Calculated properties

Within r2SCAN meta-GGA, MgB12 (Fm-3m) is found to have a D_calc of 2.50 g/cm^3, a signed distance to the hull of all other phases (positive above) of 90 meV atom⁻¹ and a cohesion energy of 5.86 eV/atom. In the lab, MgB12 (phase not stated) shows a density of 2.44 g/cm³ (pycnometry).

Within r2SCAN+rVV10, Zn4TlP3 (R-3m) is found to have a D_calc of 5.89 g/cm^3, a signed distance to the hull of all other phases (positive above) of 38 meV atom⁻¹, a cohesion energy of 2.66 eV/atom and a density of states at the Fermi level of 0.07 per eV per atom.

Within r2SCAN+rVV10, AgZn2GaSe4 (I-42m) is found to have a D_calc of 5.52 g/cm^3, a signed distance to the hull of all other phases (positive above) of 9 meV atom⁻¹ and a cohesion energy of 3.20 eV/atom.

CsDyBeTe3 (Cmcm) was studied in r2SCAN meta-GGA, where its D_calc equals 5.33 g/cm^3 and its signed distance to the hull of all other phases (positive above) equals 16 meV atom⁻¹.

Within r2SCAN meta-GGA, orthorhombic Ge3Ru2 is found to have a D_calc of 9.19 g/cm^3, a signed distance to the hull of all other phases (positive above) of -85 meV atom⁻¹ and a cohesion energy of 5.17 eV/atom. Measurements on it find a density of 9.23 g/cm³ (orthorhombic Ge3Ru2 type, X-ray density).

SrTeO3 (R-3) was studied in r2SCAN meta-GGA, where its D_calc equals 4.38 g/cm^3, its signed distance to the hull of all other phases (positive above) equals 24 meV atom⁻¹ and its cohesion energy equals 4.60 eV/atom. Experiment gives SrTeO3 (phase not stated) a density of 4.82 g/cm³.

Within r2SCAN+rVV10, ZrMo2O8 (C2/m) is found to have a D_calc of 4.35 g/cm^3, a signed distance to the hull of all other phases (positive above) of 27 meV atom⁻¹ and a cohesion energy of 6.22 eV/atom. When ZrMo2O8 (phase not stated) is measured, the density is 3.9 g/cm³.

Within r2SCAN+rVV10, Ba5Ga6O14 (Cmc21, no. 36) is found to have a D_calc of 5.53 g/cm^3, a signed distance to the hull of all other phases (positive above) of 36 meV atom⁻¹ and a cohesion energy of 5.32 eV/atom.

Cd2RhTh (Cmcm, no. 63) was studied in r2SCAN meta-GGA, where its D_calc equals 10.52 g/cm^3, its signed distance to the hull of all other phases (positive above) equals 6 meV atom⁻¹, its cohesion energy equals 3.92 eV/atom and its density of states at the Fermi level equals 0.34 per eV per atom.

AsMgPSn (I212121, no. 24) was studied in r2SCAN meta-GGA, where its D_calc equals 3.93 g/cm^3, its signed distance to the hull of all other phases (positive above) equals 3 meV atom⁻¹ and its cohesion energy equals 3.22 eV/atom.

Within r2SCAN+rVV10, Pd3Te8 (R-3, no. 148) is found to have a D_calc of 8.04 g/cm^3, a signed distance to the hull of all other phases (positive above) of 33 meV atom⁻¹, a cohesion energy of 3.29 eV/atom and a density of states at the Fermi level of 0.47 per eV per atom.

Within r2SCAN+rVV10, AgHgSbSe2 (P21/m, no. 11) is found to have a D_calc of 6.87 g/cm^3, a signed distance to the hull of all other phases (positive above) of 128 meV atom⁻¹ and a cohesion energy of 2.49 eV/atom.

Within r2SCAN meta-GGA, Ca4Rh3 (I-43d, no. 220) is found to have a D_calc of 4.91 g/cm^3, a signed distance to the hull of all other phases (positive above) of 248 meV atom⁻¹, a cohesion energy of 3.65 eV/atom and a density of states at the Fermi level of 0.98 per eV per atom.

Within r2SCAN meta-GGA, B2Mo2Ru (Pnnm, no. 58) is found to have a D_calc of 9.49 g/cm^3, a signed distance to the hull of all other phases (positive above) of 15 meV atom⁻¹, a cohesion energy of 6.39 eV/atom and a density of states at the Fermi level of 0.64 per eV per atom.

GeTe4Zn2 (I-4, no. 82) was studied in r2SCAN+rVV10, where its D_calc equals 5.72 g/cm^3 and its cohesion energy equals 2.80 eV/atom.

Within r2SCAN meta-GGA, BaCu2Se4Sn (P3121, no. 152) is found to have a D_calc of 5.45 g/cm^3, a signed distance to the hull of all other phases (positive above) of 6 meV atom⁻¹ and a cohesion energy of 3.77 eV/atom. Experiment gives BaCu2Se4Sn (orthorhombic, Ama2) a density of 5.555 g/cm³ (X-ray density).